Computed values

| Crystal | Symmetry | Method | Near-Fermi-level density of states (DOS, window half-width ≈ 0.2 eV) [states/eV per atom] |
|---|---|---|---|
| NbSSe | P-6m2 | PBE+D3(BJ) | 0.897 |